First-principles data

the aqueous oxidation of the Si-C bond of Si(OSiH3)3-CH3 (a cluster model of a low-k organosilicate) by H2SO5, 3 further explicit waters, etchant at 1 mol/L, its parts already together, multistep oxidation / LC-ωPBE-D3(BJ)/SMD//B3LYP-D4 (remark: this method missed its lab check) / Gibbs free energy of activation ΔG‡ at 25 °C for the greatest climb from the reactants or any previously reached minimum 191.6 kJ mol⁻¹ / log₁₀(k_TST/s⁻¹) per bond (25 °C, [preassociated etchant] = 1 M) -20.8